[r²SCAN+U and HSE06] Ba2CoO4 [P21/c]: highest LO frequency of the IR-active modes = 737 1/cm
[r2SCAN meta-GGA] BaSi₆ON₈ [Imm2]: highest LO frequency of the IR-active modes = 1238 1/cm
[r2SCAN meta-GGA] TlClO₄ [Pnma]: highest LO frequency of the IR-active modes = 1174 1/cm
[r2SCAN meta-GGA] Ba₃ZnO₄ [R-3c]: highest LO frequency of the IR-active modes = 590 1/cm
[r2SCAN meta-GGA] Y2Cu2O2TeSe [P4mm]: highest LO frequency of the IR-active modes = 563 1/cm
[r2SCAN meta-GGA] Sn(PO₄)F [Pnma]: highest LO frequency of the IR-active modes = 1203 1/cm
[r²SCAN and r²SCAN+rVV10] C₄H₅LiO₂ [C2/c]: highest LO frequency of the IR-active modes = 3158 1/cm
[r2SCAN meta-GGA] arsenopyrite-type RuSbS: highest LO frequency of the IR-active modes = 411 1/cm
[r2SCAN meta-GGA] ZnGaPS [R3m]: highest LO frequency of the IR-active modes = 403 1/cm
[r2SCAN meta-GGA] BaSc₂(SeO₃)₄ [P-1]: highest LO frequency of the IR-active modes = 881 1/cm
[r²SCAN and HSE06] BaCrSeO₆ [C2]: highest LO frequency of the IR-active modes = 761 1/cm
[r2SCAN meta-GGA] ThCN [C2/m]: highest LO frequency of the IR-active modes = 613 1/cm
[r²SCAN+U+rVV10 and HSE06] FeCl₂ [C2/m]: highest LO frequency of the IR-active modes = 302 1/cm
[r2SCAN meta-GGA] ordered Ga₀.₂₅Al₀.₇₅N [Cm]: highest LO frequency of the IR-active modes = 883 1/cm
[r2SCAN meta-GGA] Ca₃B₂S₆ [C2/c]: highest LO frequency of the IR-active modes = 904 1/cm
[r²SCAN+U and HSE06] Mg₂Mn₃O₈ [C2/m]: highest LO frequency of the IR-active modes = 759 1/cm